First-principles data

Compound & Space group & System & measured & Functional & Remark & E_surf [J/m²] \\
\hline
Si2CGe & P3m1 & (11-20) surface, 3.5 Å film & - & DFT-LDA & doubtful: it includes the strain energy of another functional's geometry & 0.63 \\
orthorhombic perovskite scandium aluminate & - & (001) surface, slab thickness = 5.0 Å & - & PET-OMAD-S (machine-learned potential) & - & 1.75 \\
MnP-type palladium monosilicide & - & (001) surface, slab thickness = 9.1 Å & - & DFT (PBE) & doubtful: it includes the strain energy of another functional's geometry & 1.54 \\
β-silicon nitride & #176 & (0001) surface, slab thickness = 4.4 Å & Si3N4 (phase not stated): mean surface energy = 1.8 J/m² (clean powder) & PBE+D3 & doubtful: it includes the strain energy of another functional's geometry & 3.06 \\
MnNiAl2 & P4/mmm & (110) surface, 7.9 Å film & - & DFT (PBE) & - & 1.75 \\
LuYO3 & P3m1 & (11-20) surface, 7.2 Å film & - & MACE-MPA-0 (machine-learned potential) & - & 1.36 \\
orthorhombic ordered Sn₀.₅Si₀.₅O₂ & #65 & (010) surface, slab thickness = 6.4 Å & - & DFT (PBE) & doubtful: it includes the strain energy of another functional's geometry & 0.80 \\
Ge2N2O & Cmc21 & (110) surface, 19.7 Å film & - & DFT (PBEsol) & - & 1.41 \\
rhombohedral VInC₂ & #160 & (112̄0) surface, slab thickness = 10.2 Å & - & DFT (PBEsol) & - & 1.65 \\
tetragonal BeLiP & #129 & (100) surface, slab thickness = 9.0 Å & - & DFT (PBE) & - & 0.72 \\
IrCuAl2 & P4/mmm & (110) surface, 12.6 Å film & - & DFT (PBEsol) & - & 1.61 \\
rhombohedral Sb & R-3m & (11-20) surface, 8.8 Å film & - & PET-OMAD-S (machine-learned potential) & - & 0.38 \\
L12 Ir₃Ta & - & (111) surface, slab thickness = 6.8 Å & - & DFT (r2SCAN) & doubtful: it includes the strain energy of another functional's geometry & 2.89 \\
rhombohedral Al₄CuRu & #166 & (112̄0) surface, slab thickness = 6.1 Å & - & DFT (r2SCAN) & - & 1.49 \\
trigonal ordered Cd₀.₅Hg₀.₅Te & #156 & (112̄0) surface, slab thickness = 6.9 Å & - & LAK & doubtful: it includes the strain energy of another functional's geometry & 0.20 \\
trigonal ordered Al₀.₅Ga₀.₅N & #156 & (112̄0) surface, slab thickness = 9.5 Å & - & PET-MAD-S 1.6 (machine-learned potential) & - & 2.17 \\
HgZnSSe & P3m1 & (11-20) surface, 4.1 Å film & - & MACE-MPA-0 (machine-learned potential) & - & 0.15 \\
6R-calcium disilicide & - & (112̄0) surface, slab thickness = 9.7 Å & - & DFT (PBE) & - & 0.91 \\
orthorhombic PbSiGe₂ & #31 & (100) surface, slab thickness = 10.5 Å & - & DFT (PBE) & - & 0.65 \\
RuPtGeSi & P21 & (001) surface, 14.8 Å film & - & LAK & doubtful: it includes the strain energy of another functional's geometry & 1.20 \\
delafossite copper scandium oxide & #166 & (101̄0) surface, slab thickness = 5.5 Å & - & DFT (PBE) & doubtful: it includes the strain energy of another functional's geometry & 1.28 \\
Mg5In & P-62m & (10-10) surface, 4.8 Å film & - & revPBE & doubtful: it includes the strain energy of another functional's geometry & 0.78 \\
cubic ruthenium & #225 & (001) surface, slab thickness = 5.6 Å & - & PET-OMat-S (machine-learned potential) & - & 3.07 \\
monoclinic PdPtSi & #12 & (010) surface, slab thickness = 7.9 Å & - & DFT (PBEsol) & - & 1.64 \\
trigonal ordered HgS₀.₅Se₀.₅ & #156 & (112̄0) surface, slab thickness = 8.5 Å & - & WC & doubtful: it includes the strain energy of another functional's geometry & 0.16 \\
monoclinic Al₂GaInSb₄ & #8 & (010) surface, slab thickness = 6.6 Å & - & DFT (r2SCAN) & doubtful: it includes the strain energy of another functional's geometry & 0.59 \\
GaVGe2 & P3m1 & (11-20) surface, 4.1 Å film & - & PET-OMat-S (machine-learned potential) & - & 0.54 \\
monoclinic Au₅Li₂ & #12 & (100) surface, slab thickness = 9.4 Å & - & DFT (PBE) & doubtful: it includes the strain energy of another functional's geometry & 0.60 \\
triclinic Zn₂CuAs₂O₈ & #2 & (001) surface, slab thickness = 12.6 Å & - & PET-OMat-S+D3(BJ) (machine-learned potential) & - & 0.46 \\
wurtzite indium antimonide & #186 & (112̄0) surface, slab thickness = 6.9 Å & - & DFT (PBEsol) & - & 0.42 \\
CuPt-ordered InGaP2 & R3m & (11-20) surface, 8.0 Å film & - & DFT (PBEsol) & - & 0.69 \\
orthorhombic MoTiP₂ & #44 & (010) surface, slab thickness = 8.2 Å & - & DFT (PBEsol) & - & 2.77 \\